crystal; symmetry; system; method; remark; result; observed
orthorhombic ordered Sn0.5Ge0.5Se2; Cmmm, orthorhombic; -; HSE06; -; lowest zone-center optical phonon frequency (negative if imaginary) -116.2 1/cm; -
MgTe; R3m; +1% biaxial strain in the (0001) plane, other dimensions held; HSE06; -; calculated bandgap 3.14 eV; unstrained MgTe (phase not stated): band gap = 3.49 eV
tetragonal Al4PNSb2; P-4m2, tetragonal; -; HSE06; without LO-TO splitting; highest phonon wavenumber at q = 0 (without LO–TO splitting) 470 1/cm; -
rhombohedral Co3IrGeSi3; R3, rhombohedral; -; PBEsol; -; bulk elastic modulus 233 GPa; -
monoclinic Cs2SrSn2S4; C2/m, monoclinic; -; HSE06; -; calculated bandgap 1.41 eV; -
rhombohedral K2TlAsI6; R3, rhombohedral; -; r2SCAN; -; calculated bandgap 1.57 eV; -
tetragonal AlPS4; I-4, tetragonal; -; r2SCAN; -; calculated minimum direct band gap 3.041 eV; -
trigonal LaZrCo2Pb2; P-3m1, trigonal; -; MACE-MPA-0 (machine-learned potential); -; "C44 54.04 GPa; Hill-averaged Poisson ratio 0.273; longitudinal sound speed in the polycrystalline material 4.027 km/s; S-wave velocity of the polycrystalline material 2.249 km/s; Debye temperature from elastic constants 263.8 K"; -
tetragonal Ti5MoCo4; P4/mmm, tetragonal; -; HSE06; -; density of electronic states g(E) within roughly 0.2 eV on either side of the Fermi level 0.668 states/eV per atom; -
trigonal Co3Ag2Cu3; P3m1, trigonal; -; PET-OMat-S (machine-learned potential); -; ΔEf 0.19 eV atom⁻¹; -
tetragonal WCu4; I4/mmm, tetragonal; -; r2SCAN+SOC; -; ΔEf 0.17 eV atom⁻¹; -
orthorhombic TiHf2; Cmmm, orthorhombic; -; r2SCAN; -; volume per atom 20.6 Å^3/atom; -